First-principles data

P63/mmc Mg(0001) on P-1 Mg2V2O7(001) by r2SCAN+rVV10 => closest atomic contact across the interface 1.93 Å, dipole-induced potential shift at the interface -0.458 eV
WN (10-12) [P-6m2]/CuBS2 (110) [I-42d] junction by r2SCAN+rVV10 => closest atomic contact across the interface 2.11 Å, dipole-induced potential shift at the interface -0.125 eV
NiGe (001) [Pnma]/TlI (010) [Cmcm] junction by r2SCAN+rVV10 => closest atomic contact across the interface 2.83 Å, dipole-induced potential shift at the interface 0.753 eV
Co (0001) [P63/mmc]/BaMg2P2 (10-11) [P-3m1] junction by r2SCAN+rVV10 => closest atomic contact across the interface 2.39 Å, dipole-induced potential shift at the interface 2.74 eV
C (110) [Fd-3m]/CaIn2P2 (0001) [P63/mmc] junction by r2SCAN+rVV10 => closest atomic contact across the interface 2.28 Å
Fm-3m SrTe(100) on P3221 SiO2(10-11), fit 2 by r2SCAN+rVV10 => closest atomic contact across the interface 2.35 Å
TiAl (001) [P4/mmm]/CaSe (100) [Fm-3m] junction by r2SCAN+rVV10 => closest atomic contact across the interface 2.71 Å, dipole-induced potential shift at the interface 2.31 eV
Rh (111) [Fm-3m]/MgTa2O6 (101) [P42/mnm] junction by r2SCAN+rVV10 => closest atomic contact across the interface 2.05 Å, dipole-induced potential shift at the interface 0.759 eV
NdHg (100) [Pm-3m]/Cu2CdSiTe4 (001) [I-42m] junction by r2SCAN+rVV10 => closest atomic contact across the interface 2.85 Å, dipole-induced potential shift at the interface -1.28 eV
Pm-3m LaMg(111) on R-3 La4Ti3O12(0001) by r2SCAN+rVV10 => closest atomic contact across the interface 2.04 Å, dipole-induced potential shift at the interface 1.51 eV
Fm-3m TiC(100) on F-43m LuNiSb(100) by r2SCAN+rVV10 => closest atomic contact across the interface 1.81 Å, dipole-induced potential shift at the interface 0.941 eV
Cu (100) [Fm-3m]/ScN (100) [Fm-3m] junction by r2SCAN+rVV10 => closest atomic contact across the interface 2.05 Å, dipole-induced potential shift at the interface 1.31 eV
I4/mcm CuAl2(110) on F-43m AlAs(110) by r2SCAN+rVV10 => closest atomic contact across the interface 2.39 Å, dipole-induced potential shift at the interface -0.205 eV
Nb (110) [Im-3m]/GaS (0001) [P63/mmc] junction by r2SCAN+rVV10 => closest atomic contact across the interface 2.39 Å, dipole-induced potential shift at the interface -0.288 eV
NbN (100) [Fm-3m]/SrGeO3 (10-1) [C2/c] junction by r2SCAN+rVV10 => closest atomic contact across the interface 1.88 Å, dipole-induced potential shift at the interface -0.265 eV
K2Te (111) [Fm-3m]/Al6Ge5 (10-11) [R-3c] junction by r2SCAN+rVV10 => closest atomic contact across the interface 2.69 Å, dipole-induced potential shift at the interface -2.60 eV
SrHg (110) [Pm-3m]/LaBr3 (10-11) [P63/m] junction by r2SCAN+rVV10 => closest atomic contact across the interface 2.95 Å, dipole-induced potential shift at the interface -0.995 eV
TiAl (101) [P4/mmm]/Sb2Te2Se (0001) [R-3m] junction by r2SCAN+rVV10 => closest atomic contact across the interface 2.70 Å, dipole-induced potential shift at the interface 0.221 eV
Ta2B (101) [I4/mcm]/SrNb2O6 (010) [P21/c] junction by r2SCAN+rVV10 => closest atomic contact across the interface 1.96 Å, dipole-induced potential shift at the interface 0.217 eV
R-3m MoB2(10-14) on R-3m TlBiTe2(0001) by r2SCAN+rVV10 => closest atomic contact across the interface 2.80 Å, dipole-induced potential shift at the interface 1.49 eV
TaMoN (001) [P4/nmm]/BN (0001) [P63/mmc] junction by r2SCAN+rVV10 => closest atomic contact across the interface 3.07 Å, dipole-induced potential shift at the interface 0.545 eV
I4/mcm CuAl2(101) on Pnma LaAsTe(001) by r2SCAN+rVV10 => closest atomic contact across the interface 2.62 Å, dipole-induced potential shift at the interface 0.769 eV
MnPt (101) [P4/mmm]/Zn2PN3 (100) [Cmc21] junction by r2SCAN+rVV10 => closest atomic contact across the interface 2.07 Å, dipole-induced potential shift at the interface 0.936 eV
Pd4S (001) [P-421c]/Ge2Sb2Te5 (0001) [P-3m1] junction by r2SCAN+rVV10 => closest atomic contact across the interface 2.58 Å, dipole-induced potential shift at the interface 0.329 eV
PtCoO2 (01-12) [R-3m]/LaInO3 (001) [Pnma] junction by r2SCAN+rVV10 => closest atomic contact across the interface 1.89 Å, dipole-induced potential shift at the interface 0.959 eV
HfMo2 (100) [Fd-3m]/TiO2 (112) [I41/amd] junction by r2SCAN+rVV10 => closest atomic contact across the interface 2.03 Å, dipole-induced potential shift at the interface -1.66 eV
PdGe (011) [Pnma]/InSe (0001) [P63/mmc] junction by r2SCAN+rVV10 => closest atomic contact across the interface 2.78 Å, dipole-induced potential shift at the interface 0.249 eV
ScSe (100) [Fm-3m]/BaO (100) [Fm-3m] junction by r2SCAN+rVV10 => closest atomic contact across the interface 2.01 Å, dipole-induced potential shift at the interface 2.16 eV
Fm-3m Ca(100) on Pnma Ca2Ge(001) by r2SCAN+rVV10 => closest atomic contact across the interface 2.99 Å, dipole-induced potential shift at the interface 0.494 eV
PtSi (100) [Pnma]/Cu3AsS4 (010) [Pmn21] junction by r2SCAN+rVV10 => closest atomic contact across the interface 2.15 Å, dipole-induced potential shift at the interface -0.307 eV
NiMnSb (111) [F-43m]/InN (0001)A [P63mc] junction by r2SCAN+rVV10 => closest atomic contact across the interface 1.92 Å, dipole-induced potential shift at the interface 0.878 eV
LaGa2 (10-12) [P6/mmm]/SrAl4O7 (001) [C2/c] junction by r2SCAN+rVV10 => closest atomic contact across the interface 2.22 Å, dipole-induced potential shift at the interface -0.395 eV